First-principles data

| crystal | symmetry | case | method | remark | result |
|---|---|---|---|---|---|
| monoclinic Ga6PAs2Sb3 | Pm | -1.5% [001] uniaxial strain | PET-MAD-S 1.6 (machine-learned potential) | - | E(ε) − E(0) 1.767 meV per atom; uniaxial tensile stress (negative in compression) -1.509 GPa |
| ZrTiO4 | Cmmm | -0.75% uniaxial strain along [001] | PET-MAD-S 1.6+D3(BJ) (machine-learned potential) | - | E(ε) − E(0) 0.806 meV per atom; uniaxial tensile stress (negative in compression) -2.878 GPa |
| cubic perovskite NaTaO3 | - | uniaxial [001] strain of +3%, laterally clamped | SevenNet-0+D3(BJ) (machine-learned potential) | - | E(ε) − E(0) 13.96 meV per atom; uniaxial tensile stress (negative in compression) 11.41 GPa |
| cubic Fe3NiN | Pm-3m | +1.5% [110] uniaxial strain | revTPSS | doubtful: it includes the strain energy of another functional's geometry | E(ε) − E(0) 1.173 meV per atom |
| wurtzite InP | P6_3mc | +2% [0001] uniaxial strain | r²SCAN | - | E(ε) − E(0) 3.793 meV per atom; uniaxial tensile stress (negative in compression) 2.364 GPa |
| tetragonal Li3CuO3 | P4_2/mnm | +3% biaxial strain in (001), no Poisson relaxation | GGA-PBE | - | E(ε) − E(0) 8.667 meV per atom; average of the two in-plane principal stresses (tension taken as positive) 4.984 GPa |
| trigonal MoSi3C4 | P3m1 | under +6.75% shear between [11-20] and [1-100] | PET-OMat-S (machine-learned potential) | - | E(ε) − E(0) 20.28 meV per atom; shear stress component 8.818 GPa |
| cubic BaSrHf2O6 | Fm-3m | (001) biaxial strain, ε = -3% | GGA-PBEsol | - | E(ε) − E(0) 35.88 meV per atom; average of the two in-plane principal stresses (tension taken as positive) -14.23 GPa |
| Cd3Se2Te | P3m1 | +2.25% uniaxial strain along [0001] | bond-order (force field) | - | E(ε) − E(0) 2.741 meV per atom; uniaxial tensile stress (negative in compression) 1.308 GPa |
| monoclinic Ge2Sb2Se2Te3 | Cm | (001) biaxial strain, ε = +3% | GGA-PBE | - | E(ε) − E(0) 11.76 meV per atom; average of the two in-plane principal stresses (tension taken as positive) 1.902 GPa |
| In2AlN3 | Imm2 | -2.4% uniaxial strain along [001] | GGA-PBEsol | - | E(ε) − E(0) 2.539 meV per atom; uniaxial tensile stress (negative in compression) -2.335 GPa |
| Ga3Al3As5Sb | P3m1 | +3% biaxial strain in the (10-10) plane, other dimensions held | GGA-PBE | - | E(ε) − E(0) 18.48 meV per atom; average of the two in-plane principal stresses (tension taken as positive) 3.820 GPa |
| β-CrPO4 | - | +3% biaxial strain in (001), no Poisson relaxation | MACE-MPA-0 (machine-learned potential) | not the ground state | E(ε) − E(0) 18.85 meV per atom; average of the two in-plane principal stresses (tension taken as positive) 8.700 GPa |
| monoclinic GeHf2O6 | C2 | (100) biaxial strain, ε = +3.6% | GGA-PBE | - | E(ε) − E(0) 7.283 meV per atom; average of the two in-plane principal stresses (tension taken as positive) 2.157 GPa |
| rhombohedral MgZnO2 | R-3m | (0001) biaxial strain, ε = +1.5% | rigid-ion Morse (force field) | - | E(ε) − E(0) 4.618 meV per atom; average of the two in-plane principal stresses (tension taken as positive) 5.189 GPa |
| Pb2ZrTiO6 | P4mm | +2.4% biaxial strain in the (001) plane, other dimensions held | PET-OMat-S (machine-learned potential) | - | E(ε) − E(0) 13.10 meV per atom; average of the two in-plane principal stresses (tension taken as positive) 5.764 GPa |
| orthorhombic CdZnO2 | Pmc2_1 | (010) biaxial strain, ε = +0.75% | PET-OMat-S (machine-learned potential) | - | E(ε) − E(0) 0.568 meV per atom; average of the two in-plane principal stresses (tension taken as positive) 0.861 GPa |
| trigonal Sn3PtSe8 | P-3m1 | (0001) biaxial strain, ε = -0.8% | r2SCAN+rVV10 | - | E(ε) − E(0) 1.461 meV per atom; average of the two in-plane principal stresses (tension taken as positive) -1.154 GPa |
| hexagonal-diamond Ge | P6_3/mmc | +2% [11-20] uniaxial strain | PET-OMAD-S (machine-learned potential) | - | E(ε) − E(0) 2.589 meV per atom; uniaxial tensile stress (negative in compression) 1.781 GPa |
| monoclinic Cd7HgS8 | Cm | (010) biaxial strain, ε = -1% | CHGNet 0.3.0+D3(BJ) (machine-learned potential) | - | E(ε) − E(0) 0.872 meV per atom; average of the two in-plane principal stresses (tension taken as positive) -0.516 GPa |
| tetragonal HfNbO4 | P-4m2 | (001) biaxial strain, ε = +2% | GGA-PBE | - | E(ε) − E(0) 14.83 meV per atom; average of the two in-plane principal stresses (tension taken as positive) 10.88 GPa |
| rhombohedral Na2TaNbO6 | R3 | +0.5% [0001] uniaxial strain | GGA-PBE | - | E(ε) − E(0) 0.124 meV per atom; uniaxial tensile stress (negative in compression) 0.835 GPa |
| orthorhombic Lu2CoRu5B4 | Cmmm | (010) biaxial strain, ε = -1% | PET-OMAD-S (machine-learned potential) | - | E(ε) − E(0) 2.428 meV per atom; average of the two in-plane principal stresses (tension taken as positive) -3.027 GPa |
| monoclinic YInN2 | C2/m | +2% [100] uniaxial strain | GGA-PBEsol | - | E(ε) − E(0) 4.230 meV per atom; uniaxial tensile stress (negative in compression) 5.071 GPa |
| tetragonal Yb2SO | P4/mmm | (001) biaxial strain, ε = +2% | GGA-PBEsol | 4f levels left out | E(ε) − E(0) 9.313 meV per atom; average of the two in-plane principal stresses (tension taken as positive) 4.127 GPa |
| Mn2CuAl | Pmmm | +1.5% shear strain between [010] and [100] | MACE-MPA-0 (machine-learned potential) | - | E(ε) − E(0) 1.055 meV per atom; shear stress component 1.728 GPa |
| trigonal Zr3Mo2AlN6 | P3m1 | uniaxial [0001] strain of +3%, laterally clamped | PET-OMAD-S (machine-learned potential) | - | E(ε) − E(0) 16.63 meV per atom; uniaxial tensile stress (negative in compression) 16.53 GPa |
| MnBr2 | C2/m | +1.5% shear strain between [010] and [001] | LDA (VWN) | doubtful: it includes the strain energy of another functional's geometry | E(ε) − E(0) -0.004 meV per atom |
| Ge2Si3 | R3m | +2% biaxial strain in the (0001) plane | GGA-PBEsol | - | E(ε) − E(0) 10.09 meV per atom; average of the two in-plane principal stresses (tension taken as positive) 3.747 GPa |
| tetragonal InAlSb2 | P-4m2 | (001) biaxial strain, ε = -0.75% | GGA-PBE | - | E(ε) − E(0) 0.794 meV per atom; average of the two in-plane principal stresses (tension taken as positive) -0.510 GPa |
| trigonal HgZnSe2 | P3m1 | (0001) biaxial strain, ε = +0.5% | GGA-PBEsol | - | E(ε) − E(0) 0.309 meV per atom; average of the two in-plane principal stresses (tension taken as positive) 0.451 GPa |
| GeSiN2O | P21 | +1.5% biaxial strain in the (100) plane, other dimensions held | PET-OMAD-S (machine-learned potential) | - | E(ε) − E(0) 4.676 meV per atom; average of the two in-plane principal stresses (tension taken as positive) 3.720 GPa |